{"compound": "trigonal CaGaIrO6", "space_group": "P-31c", "system": "at 300 K", "method": "r2SCAN", "κ_lat (a axis) [W m-1 K-1]": 4.9, "lattice thermal conductivity along the b axis [W m-1 K-1]": 4.9, "phonon thermal conductivity parallel to c [W m-1 K-1]": 2.9}